Compound  Space group  Method  Bulk modulus K [GPa]
ordered Cu3Ge0.5Si0.5  P4/mmm, #123  r2SCAN  152
Ni2Ge3  Pnma, #62  r2SCAN  123
BaV3(BO3)4  P1, #1  r2SCAN+U  155
In4BiTe2  C2/m  r2SCAN+rVV10  34